- ScBiO3 (P63/mmc): PBE calculated smallest direct gap 1.700 eV